SrC$_{2}$-II by DFT-HSE06 -> mean Sr-site bond distance (CN = 8) 2.881 Å